Computed values

1. Mg<sub>2</sub>Sc<sub>3</sub>SbO<sub>9</sub> (P3): r2SCAN formation energy -3.09 eV/atom
2. Y<sub>2</sub>Zn<sub>3</sub>N<sub>4</sub> (P3m1): r2SCAN formation energy -0.92 eV/atom
3. AgI2 (P-6m2): PBE formation energy -0.13 eV/atom
4. GaGe2As (R3m): r2SCAN+rVV10 formation energy -0.18 eV/atom
5. Ga<sub>2</sub>SO<sub>2</sub>(SO<sub>4</sub>)<sub>2</sub>F<sub>2</sub> (Cm): r2SCAN+rVV10 formation energy -1.72 eV/atom
6. Fe<sub>2</sub>AlMoO<sub>6</sub> (P1): r2SCAN+U formation energy -2.13 eV/atom
7. Sr<sub>3</sub>Sn<sub>4</sub>O<sub>5</sub>Se<sub>6</sub> (Cm): r2SCAN formation energy -1.53 eV/atom
8. cesium trichlorochromate(II) (P3<sub>1</sub>21): r2SCAN+U formation energy -1.76 eV/atom
9. KTi(SO4)2·H2O (P2_1/m): r2SCAN+U formation energy -1.92 eV/atom
10. Gd<sub>3</sub>Mg<sub>4</sub>Ag<sub>8</sub> (Fm-3m): r2SCAN formation energy -0.20 eV/atom
11. TbS2 (P21/c): PBEsol formation energy -1.84 eV/atom
12. Na<sub>2</sub>HfSe<sub>3</sub> (C2/m): PBE formation energy -1.30 eV/atom
13. antiferroelectric sodium cyanide: PBE formation energy -0.18 eV/atom; vs experiment: NaCN (Fm-3m): formation enthalpy -87.5 kJ/mol (298 K)
14. (C<sub>2</sub>N<sub>2</sub>SCl<sub>2</sub>)(Cl<sub>2</sub>) (P2<sub>1</sub>/m): r2SCAN+D4 formation energy 0.02 eV/atom
15. Sr3Mn2P4 (C2/m): r2SCAN formation energy -0.99 eV/atom
16. KLaTiO<sub>4</sub> (P4/nmm): r2SCAN formation energy -3.27 eV/atom
17. Y<sub>2</sub>NiOsC<sub>4</sub> (Pmm2): r2SCAN formation energy -0.30 eV/atom
18. SrBiF<sub>7</sub> (C2/c): r2SCAN formation energy -2.78 eV/atom
19. CsCl-type PuRu (Pm-3m): PBE formation energy -0.12 eV/atom
20. BaTiTeO6 (P312): r2SCAN formation energy -2.45 eV/atom
21. LaBi<sub>2</sub>NiReO<sub>9</sub> (P2<sub>1</sub>): r2SCAN+U formation energy -2.00 eV/atom
22. Y<sub>2</sub>CF<sub>2</sub> (P-3m1): r2SCAN+rVV10 formation energy -2.74 eV/atom
23. ZnFe<sub>2</sub>Se<sub>4</sub> (I-4): HSE06 formation energy -0.55 eV/atom
24. EuMgPd2 (P63/mmc): PBE formation energy -0.67 eV/atom
25. Sr<sub>3</sub>AsN (Pnma): r2SCAN+rVV10 formation energy -1.14 eV/atom
26. BaBeO<sub>2</sub> (I4/mcm): r2SCAN+rVV10 formation energy -2.73 eV/atom
27. CaIn (Pm-3m): r2SCAN formation energy -0.58 eV/atom
28. La<sub>4</sub>PdO<sub>7</sub> (C2/m): r2SCAN+rVV10 formation energy -3.25 eV/atom
29. Rb2NaCrI6 (P-3m1): r2SCAN formation energy -1.23 eV/atom
30. CsAlSiS<sub>4</sub> (I-4): r2SCAN+rVV10 formation energy -1.27 eV/atom
31. PbO2 (Fm-3m): PBE formation energy -0.68 eV/atom; vs experiment: PbO2 (β, P42/mnm): formation enthalpy -66.12 kcal/mol (298 K)
32. Hf<sub>7</sub>O<sub>8</sub>N<sub>4</sub> (P1): PBE formation energy -2.75 eV/atom